DFT results

gaseous BMe2(CH2Ph), name: (benzyl)dimethylborane by ωB97M-V//ωB97X-D3(BJ) (remark: the ion is at best metastable) -> C 2p character of the added electron's orbital after structural rearrangement of the anion 77 %, B 2p character of the added electron's orbital after structural rearrangement of the anion 11 %, excess-electron MO character beyond the occupied free-atom AO shells in the rearranged anion 6 %, RMS orbital radius r_rms of the additional electron in the rearranged negative ion 2.4 Å